Computed values

layered hexagonal (held flat) ZnO with Sr on 8.33% of the cation sites, stress-free, one quasi-random Zn44Sr4O48 cell | r²SCAN+rVV10 (remark: not checked against measurements) | a-axis lattice constant 3.469 Å | lattice parameter c 4.540 Å
otherwise H-covered 4H-SiC(000-1), reaction SiH3* + H* → SiH2* + H2(g) (elimination from an adsorbed fragment; the group's H leaves with the other site's H) at two neighbouring top atoms (C-SiH3 and C-H), 0.98 nm² cell | HSE06-D3(BJ)//r²SCAN+rVV10 with a CCSD(T) cluster correction (remark: not checked against measurements) | reaction barrier 4.01 eV | backward activation energy from the adsorbed product complex 2.01 eV